DFT results

compound  symmetry  theory  volume [Å³/atom]
MgIn2O4  Cmce  HSE  12.3